Calculated properties

Formula  Space group  System  Functional  Result
tetragonal AlCs2H5  P4/mmm  -  G0W0+BSE  binding energy of the lowest direct exciton 0.896 eV; energy of the lowest bright exciton 4.284 eV; refractive index at 589 nm with excitons 1.815
VRuPtAu  Pmmm  -3% biaxial strain in the (100) plane  SOGGA  net magnetic moment 0.12 μB/atom